We ran r2SCAN-D4//ωB97X-D3(BJ) on gaseous GaF2I (name: difluoroiodogallium) (remark: not checked against measurements) and found that its adiabatic ionization potential is 10.33 eV and its adiabatic electron affinity is 2.04 eV.
When gaseous BuPO3H2 (name: butylphosphonic acid) is calculated with CCSD(T)//ωB97X-D3(BJ) (remark: not checked against measurements), the adiabatic ionization energy (AIE) including structural rearrangement of the cation is 8.66 eV.